DFT results

compound & case & theory & remark & adsorption energy (negative if bound) [eV] \\
\hline
trimethyl(pyrrolidino)silane adsorbed on Si(100)-(2×1), with one OH and one H on each dimer, and every OH on the same side of the row & coverage 0.85 per nm², intact & ωB97M-V//r2SCAN+rVV10 & not checked against measurements & -0.89 \\